Simulation summary

| Formula | Symmetry | Case | Theory | Remark | Result |
|---|---|---|---|---|---|
| CuMg4O5 | I4/mmm | Sb_Cu defect, 1-in-5 replacement | r2SCAN+D3(BJ) | doubtful: it includes the strain energy of another functional's geometry | substitution energy 0.09 eV |
| YGe2NbO8 | I-4m2 | Ga substituting for Ge (site 1 of 2), 1 in 8 | HSE06 | doubtful: the run may have ended in a false, metastable or unconverged electronic or spin state | calculated widest gap near the Fermi level 4.651 eV; net spin moment of the cell 0.250 μB; largest spin moment on one atom 0.018 μB |
| Al3NiCa3Si2 | P-62m | - | r²SCAN | - | formation energy -0.48 eV/atom |
| RbLiWO4 | I-4 | (100) surface, 14.4 Å film | r²SCAN | - | surface energy 0.33 J/m2 |
| Sr3P2(10-10) slab | P-3m1 | slab thickness = 17.6 Å | r²SCAN | - | ionization potential 3.34 eV |
| Sn2Hf3S5Se5 | P3m1 | Cr_Sn defect (site 2 of 2), 1-in-6 replacement | HSE06 | doubtful: the moment doesn't fit the electron count, so bands are partly filled on this k-mesh | calculated widest gap near the Fermi level 0.752 eV; calculated gap between filled and empty levels 0.000 eV; net spin moment of the cell 3 μB; largest spin moment on one atom 2.977 μB |
| ZnCuRhZr | F222 | - | r²SCAN | - | volume 15.2 Å³/atom |
| anti-ThCr2Si2-type BiGd2O2(100) slab | - | slab thickness = 3.9 Å | HSE06 | doubtful | density of states within about 0.2 eV of the Fermi level 0.208 states/eV per atom; spin polarisation near the Fermi level -74.35 % |